{"formula": "LaAuO2", "sg": "Immm", "xc": "r²SCAN", "formation energy per atom [eV atom⁻¹]": -2.4}
{"formula": "PdBiAgF₆", "sg": "No. 102", "xc": "r²SCAN", "antiferromagnetic-to-paramagnetic transition temperature [K]": 7.7, "MFA critical temperature T_c [K]": 15, "Curie–Weiss θ [K]": -23, "bandwidth of spin-wave excitations [meV]": 5.6, "highest magnon speed [km/s]": 1.7}
{"formula": "Y4AuC2S", "sg": "P-6m2", "xc": "r²SCAN", "unscreened Drude plasma energy [eV]": 2.24, "lowest unscreened intraband plasma energy over electric-field directions [eV]": 1.28, "lowest plasmon energy ħω_pl [eV]": 12.95, "α_s (opaque sample) [%]": 60, "daylight transmittance of a 10 nm film [%]": 26, "width of the hyperbolic frequency range [eV]": 0.00}
{"formula": "NiFeLaP₂", "sg": "No. 119", "xc": "r²SCAN", "volume per atom [Å^3/atom]": 16}
{"formula": "TmNiAl4", "sg": "Cmcm", "xc": "r²SCAN", "interband imaginary permittivity ε″ at 3 eV": 19, "interband imaginary permittivity ε″ at 5 eV": 7.8}
{"formula": "WY₂O₆", "sg": "No. 19", "xc": "r²SCAN", "electron DOS effective mass [mₑ]": 11, "conduction band effective density of states N_c at room temperature [cm⁻³]": 9.1e+20, "energy offset of the second conduction band from the first [eV]": 0.00, "hole effective mass [mₑ]": 15, "hole density-of-states effective mass [mₑ]": 19, "effective density of states at the valence band edge at room temperature [cm⁻³]": 2.1e+21}
{"formula": "ZrTl₂I₂Br₄", "sg": "No. 12", "xc": "r²SCAN+rVV10", "energy above the convex hull [meV atom⁻¹]": 11, "cohesion energy [eV atom⁻¹]": 3.38, "mass density [g/cc]": 5.75, "SOC-corrected formation energy [eV atom⁻¹]": -1.168}
{"formula": "AgRa₂IO₆", "sg": "No. 225", "xc": "r²SCAN", "energy separation between the two highest valence bands [eV]": 0.00}
{"formula": "Hf2AlSi3", "sg": "Amm2", "xc": "r²SCAN", "d_NN(Si–Si) [Å]": 2.46, "nearest-neighbour bond length d(Al–Si) [Å]": 2.62, "nearest-neighbour bond length d(Hf–Si) [Å]": 2.69}
{"formula": "C₈H₇O₂RbTe", "sg": "No. 14", "xc": "r²SCAN+rVV10", "electron occupation of the 2p subshell per oxygen atom": 4.4, "occupied O 2p band center relative to the valence band maximum [eV]": -5.35, "electron occupation of the 5s subshell per tellurium atom": 1.8, "occupied Te 5s band center relative to the valence band maximum [eV]": -9.47, "electron occupation of the 5p subshell per tellurium atom": 4.5, "occupied Te 5p band center relative to the valence band maximum [eV]": -0.83}
{"formula": "La₃CaS₄", "sg": "No. 65", "xc": "r²SCAN", "N_3d(E_F) of Ca in states/(eV·Ca atom)": 0.20, "N_5d(E_F) of La in states/(eV·La atom)": 0.80, "N_4f(E_F) of La in states/(eV·La atom)": 0.17, "N_3p(E_F) of S in states/(eV·S atom)": 0.058}
{"formula": "Ga₄In₃ZnBa₂", "sg": "No. 115", "xc": "r²SCAN", "electron occupation of the 5p subshell per barium atom": 5.9, "occupied Ba 5p band center relative to the Fermi level [eV]": -13.79, "electron occupation of the 3d subshell per zinc atom": 10, "occupied Zn 3d band center relative to the Fermi level [eV]": -7.27, "electron occupation of the 5s subshell per indium atom": 1.1, "occupied In 5s band center relative to the Fermi level [eV]": -5.93}
{"formula": "MoLaN₃", "sg": "No. 40", "xc": "r²SCAN", "Bader volume averaged over La sites [Å³]": 20.4, "Bader volume averaged over Mo sites [Å³]": 11.3, "Bader volume averaged over N sites [Å³]": 16.6}
{"formula": "AlTiAu₂", "sg": "No. 225", "xc": "r²SCAN", "electron occupation of the 5d subshell per gold atom": 9.6, "occupied Au 5d band center relative to the Fermi level [eV]": -5.74, "electron occupation of the 3d subshell per titanium atom": 2.9, "occupied Ti 3d band center relative to the Fermi level [eV]": -2.38, "electron occupation of the 3p subshell per aluminum atom": 2.7, "occupied Al 3p band center relative to the Fermi level [eV]": -4.17}
{"formula": "LaYCu2Bi4", "sg": "P4mm", "xc": "r²SCAN+rVV10", "N_5d(E_F) of La in states/(eV·La atom)": 0.22, "N_4f(E_F) of La in states/(eV·La atom)": 0.11, "N_4d(E_F) of Y in states/(eV·Y atom)": 0.22, "N_3d(E_F) of Cu in states/(eV·Cu atom)": 0.059, "N_6s(E_F) of Bi in states/(eV·Bi atom)": 0.022, "N_6p(E_F) of Bi in states/(eV·Bi atom)": 0.34}
{"formula": "In₃Zn₄AgSr₂", "sg": "No. 115", "xc": "r²SCAN", "volume-normalized absorption cross section of a small nanosphere in water (400–700 nm) [μm²/μm³]": 21, "volume-normalized absorption cross section of a small nanosphere in water (700–1350 nm) [μm²/μm³]": 5.4}